- dicalcium aluminate (#46), Pt substituting for Ca (Pt_Ca), 1 in 8: HSE06 calculated widest gap near the Fermi level 3.785 eV, calculated gap between filled and empty levels 3.785 eV
- Zr3HfO8 (Pmm2), N substituting for O (site 1 of 6), 12.5% N: HSE06@PBE calculated widest gap near the Fermi level 2.549 eV, calculated gap between filled and empty levels 2.549 eV, net spin moment of the cell 1 μB, largest spin moment on one atom 0.273 μB